Calculated properties

## tetragonal B1 Ir1 N1 Sr1(100) slab (P4/nmm), film 9.4 angstroms in thickness
r2SCAN results
density of states within about 0.2 eV of the Fermi level: 0.567 states/eV per atom

## monoclinic C6 Hf5 Sc1(010) slab (C2/m), film 9.8 angstroms in thickness
EV93 results
density of states within about 0.2 eV of the Fermi level: 0.381 states/eV per atom

## tetragonal Al1 Co1 Ir1 Pt1 (P4mm)
HSE06 results
density of states within about 0.2 eV of the Fermi level: 0.312 states/eV per atom
spin polarisation near the Fermi level: -14.91 %
largest spin moment on one atom: 2.375 μB

## Pt2 Ti1, thin (010)-oriented layer, ca. 8 Å thick, outermost platinum exchanged for silver
WC results
density of states within about 0.2 eV of the Fermi level: 0.807 states/eV per atom
spin polarisation near the Fermi level: 13.05 %
largest spin moment on one atom: 1.039 μB

## tetragonal Pt1 Zn3(100) slab (I4/mmm), film 9.5 angstroms in thickness
AM05 results
remark: doubtful
density of states within about 0.2 eV of the Fermi level: 0.235 states/eV per atom

## YSc2Te4 (C2/m)
HSE03 results
density of states within about 0.2 eV of the Fermi level: 0.421 states/eV per atom

## monoclinic Ni1 Pt1 Zn3 (C2/c)
PBEsol results
density of states within about 0.2 eV of the Fermi level: 0.302 states/eV per atom
shear modulus (Hill average): 55.16 GPa
Young's modulus (Hill average): 149.0 GPa
Poisson's ratio (Hill average): 0.350
longitudinal speed of sound in a polycrystal: 4.559 km/s
transverse speed of sound in a polycrystal: 2.188 km/s

## tetragonal Co2 Ge2 Zr1(100) slab (I4/mmm), film 5.7 angstroms in thickness
r2SCAN results
density of states within about 0.2 eV of the Fermi level: 0.939 states/eV per atom

## monoclinic Ge1 Pd1 Y2(110) slab (P21/m), film 10.0 angstroms in thickness
LDA results
density of states within about 0.2 eV of the Fermi level: 0.878 states/eV per atom

## tetragonal Au2 Sn1 Sr3(101) slab (P4/mmm), film 3.6 angstroms in thickness
PBEsol results
remark: doubtful
density of states within about 0.2 eV of the Fermi level: 0.671 states/eV per atom

## Fe2PtAu, (110) film, about 8 Å thick
PBEsol results
density of states within about 0.2 eV of the Fermi level: 0.853 states/eV per atom
spin polarisation near the Fermi level: -54.83 %
largest spin moment on one atom: 2.997 μB

## orthorhombic Al6 Co1 Ga2(001) slab (Immm), film 12.4 angstroms in thickness
r2SCAN+rVV10 results
density of states within about 0.2 eV of the Fermi level: 0.378 states/eV per atom

## orthorhombic N1 Se1 Ti3(110) slab (Cmcm), film 12.2 angstroms in thickness
r2SCAN results
density of states within about 0.2 eV of the Fermi level: 0.544 states/eV per atom

## rhombohedral Cu3 Ni3 Ti2(10-10) slab (R32), film 9.8 angstroms in thickness
LDA results
density of states within about 0.2 eV of the Fermi level: 0.669 states/eV per atom

## orthorhombic As2 Hf1 Ni1(001) slab (Pnma), film 6.5 angstroms in thickness
HSE06 results
density of states within about 0.2 eV of the Fermi level: 0.419 states/eV per atom

## Mg2IrSi2 (P4/mbm), (100) surface, 6.2 Å film
HSE12s+SOC results
density of states within about 0.2 eV of the Fermi level: 0.385 states/eV per atom

## tetragonal Mo4 Nb1(110) slab (I4/m), film 15.0 angstroms in thickness
HISS results
density of states within about 0.2 eV of the Fermi level: 0.449 states/eV per atom

## Sc2O (I41/amd)
r2SCAN results
density of states within about 0.2 eV of the Fermi level: 0.575 states/eV per atom

## tetragonal Cu1 Fe1 O1 (P4/nmm)
optPBE-vdW results
remark: not the ground state
density of states within about 0.2 eV of the Fermi level: 0.667 states/eV per atom
spin polarisation near the Fermi level: -32.82 %
largest spin moment on one atom: 2.840 μB

## orthorhombic Ni1 Rh2(001) slab (Pmmn), film 15.5 angstroms in thickness
HSE03 results
density of states within about 0.2 eV of the Fermi level: 0.577 states/eV per atom
spin polarisation near the Fermi level: -22.46 %
largest spin moment on one atom: 1.311 μB

## Ti2TaNbC4 (P4mm), (110) surface, 11.0 Å film
HSE06 results
density of states within about 0.2 eV of the Fermi level: 0.227 states/eV per atom

## tetragonal Ga8 Sn1 (I4/mmm)
HSE06 results
density of states within about 0.2 eV of the Fermi level: 0.348 states/eV per atom

## CoPt2Cu, (110) film, about 8 Å thick, with Rh for the outermost Co
r2SCAN results
density of states within about 0.2 eV of the Fermi level: 0.860 states/eV per atom
spin polarisation near the Fermi level: -43.31 %
largest spin moment on one atom: 2.245 μB

## orthorhombic Ni4 Pt3(010) slab (Immm), film 3.6 angstroms in thickness
WC results
density of states within about 0.2 eV of the Fermi level: 1.839 states/eV per atom
spin polarisation near the Fermi level: -64.51 %
largest spin moment on one atom: 0.840 μB

## tetragonal Co3 W1(100) slab (I4/mmm), film 3.6 angstroms in thickness
r2SCAN results
density of states within about 0.2 eV of the Fermi level: 0.754 states/eV per atom
spin polarisation near the Fermi level: -27.47 %
largest spin moment on one atom: 1.852 μB

## orthorhombic Sb1 Sc2 Se1(100) slab (Pnma), film 16.9 angstroms in thickness
r2SCAN+rVV10 results
density of states within about 0.2 eV of the Fermi level: 0.499 states/eV per atom

## rhombohedral C1 Mn2 Zn1(11-20) slab (R-3m), film 7.0 angstroms in thickness
PBEsol results
density of states within about 0.2 eV of the Fermi level: 0.567 states/eV per atom
spin polarisation near the Fermi level: -18.27 %
largest spin moment on one atom: 2.464 μB

## tetragonal Ge2 Nb1 Ru3(110) slab (P4/mmm), film 6.3 angstroms in thickness
rev-vdW-DF2 results
density of states within about 0.2 eV of the Fermi level: 0.521 states/eV per atom

## tetragonal Cu1 Ni2 Ti1(110) slab (P4/mmm), film 4.3 angstroms in thickness
HSE06 results
density of states within about 0.2 eV of the Fermi level: 0.347 states/eV per atom

## Sc3Sb2S (P-3m1), (11-20) surface, 7.8 Å film
SCAN+rVV10 results
density of states within about 0.2 eV of the Fermi level: 0.439 states/eV per atom

## hexagonal Sc3 Si2 Zn4(10-10) slab (P-62m), film 11.1 angstroms in thickness
r2SCAN results
density of states within about 0.2 eV of the Fermi level: 0.354 states/eV per atom

## tetragonal Co2 Fe1 Ni2(110) slab (I4mm), film 7.0 angstroms in thickness
HSE06 results
density of states within about 0.2 eV of the Fermi level: 0.237 states/eV per atom
spin polarisation near the Fermi level: -8.17 %
largest spin moment on one atom: 3.325 μB